DFT results

According to LDA, tetragonal AuCsCu₅P₂ in P4/mmm, tetragonal (compare: mixture) has a calculated Kohn–Sham gap in the local-density approximation (LDA) of 0.00 eV.
According to LDA, Mo5OsSi12 in C2/m (compare: mixture) has a calculated Kohn–Sham gap in the local-density approximation (LDA) of 0.00 eV.